DFT results

At the r2SCAN with HSE06 band edges level, N substituting for S in Sc2Se2S (C2/m) shows a transition level above valence band (0/-1) of 0.01 eV and a transition level below conduction band (0/-1) of 1.52 eV.